DFT results

Within DD-PBE0 on HSE06 geometries, Te on the P site complexed with the Ga vacancy (TeP–VGa) in 3C-GaP (charge -1, spin 1/2, about Cs symmetry, nucleus: P with 3 Ga at 2.31 to 2.33 Å, 3.73 Å from the atom with the most spin, mean of 2 alike) (remark: the isotropic part lacks core polarization) is found to have an isotropic hfcc a(³¹P) of 65.9 MHz and an axial hyperfine parameter b of phosphorus-31 (with A∥ = a + 2b) of 13.9 MHz.